ωB97M-V//r2SCAN+rVV10 gives the reaction O-H* + Ru(EtCp)(NC4H4) → O-Ru(EtCp)* + pyrrole (Ru(EtCp)(NC4H4) = (ethylcyclopentadienyl)(pyrrolyl)ruthenium) at a full inhibitor layer of (dimethylamino)trimethylsilane (bound by SiMe3(NMe2) + H* → SiC3H9* + C2H7N; 0.7 per nm²) on methylated amorphous SiO₂ with 2.8 Si-CH₃/nm² and 1.4 OH/nm² (model of SiOCH) (1.45 nm² supercell) (remark: not checked against measurements; from a constrained structure, not a true saddle; one patch of a glass that a learned potential made; the slab may have a lower form; the true top may be higher) an E_TS relative to the separated reactants of 0.34 eV, an activation barrier relative to the adsorbed state of 1.13 eV and an inhibitor-induced shift in transition-state energy (inhibited minus uninhibited surface, each at its best site) of 0.07 eV. PBE0-D3(BJ)//ωB97X-D3(BJ) gives gaseous GeMe3(acac) (name: (acetylacetonato)trimethylgermane) (remark: not checked against measurements; the ion is at best metastable) an electron affinity E(optimized neutral) − E(optimized anion) of 0.09 eV and a VDE of the anion of 0.63 eV. r2SCAN + T-matrix and Boltzmann transport gives a beryllium substitutional on silicon (Be_Si) in 4H-carborundum in #186 (4H polytype, Si(h) site, q = -2, no phonon-carrier scattering, directionally averaged) (remark: this method missed its lab check on dopants that give free carriers; the defect's scattering is probably a little low; the change in the bonds probably reaches beyond the atoms calculated) a defect concentration n_d that lowers κ_L by 10% at 300 K of 3.6e+19 cm⁻³ and a defect concentration n_d that lowers κ_L by 50% at 300 K of 6.2e+20 cm⁻³. GGA-PBEsol predicts that wz-GaN:Ca,Ge with 8.33% Ca and 8.33% Ge as percentages of all cation sites (zero pressure, one Ga₄₀Ca₄Ge₄N₄₈ SQS) (remark: not checked against measurements) has a lattice parameter a of 3.224 Å and a cell length c of 5.241 Å. PBEsol ΔSCF on r2SCAN+rVV10 geometries gives a surface Rh atom (bonded to 9 Rh, and to C of the adsorbate; 0.1 Å above the adsorbate-free surface's top heavy atom; one of 4 alike) beside the adsorbed product of the step CoCp(CO)2 → Co(C5H5)(CO)* + CO* on clean Rh(111) (coverage 1.01 × 10¹⁴ cm⁻²) (remark: its lab check passed, but had no case like this; the product may have lower forms) a Rh 3d5/2 core-level binding energy (CLBE, Fermi-level reference, aligned to one measured peak) of 306.90 eV and a binding energy offset of the rhodium 3d5/2 photoemission peak from the substrate's own peak of -0.32 eV. HSE06 on r2SCAN geometries predicts that an In atom (bonded to 5 O and 1 H; to 5 O without the defect; 1.95 Å from the defect) at an O vacancy holding two H (charge 0; as two H on metals; the missing O was bonded to 3 In and 1 Zn; nearest metals In at 2.1 Å, In at 2.2 Å, Zn at 2.3 Å, In at 3.1 Å and In at 3.2 Å) in amorphous 10:1:1 indium-gallium-zinc oxide (remark: such values missed their lab check, which had only other elements; a learned potential made the glass) has a ¹¹⁵In C_Q of -193 MHz. rev-vdW-DF2 gives a lone W ad-atom directly on InP(110), with no layer in between (remark: the same calculation in r2SCAN+rVV10 missed its lab check on barriers; the adatom is metastable, as it's lower once it enters or rearranges the surface; it may sink or react before it hops; it lies within the top layers, so is no ordinary adatom; assumes that the spin changes freely along the path) a hopping diffusion barrier E_hop along the lowest-barrier direction of 1.633 eV. ωB97X-D3(BJ) predicts that the transition state of the gas-phase reaction Ru(dmpd)2 + Si(NH2)4 → Ru(NHSi(NH2)3)(dmpd) + Hdmpd (singlet path; second reactant: a molecular model of an amino group; surface modeled: silicon nitride; Hdmpd: 2,4-dimethyl-1,3-pentadiene, dmpd: 2,4-dimethylpentadienyl) has a H-C distance (forming bond) of 1.28 Å and a MBO of the forming H–C bond of 0.67.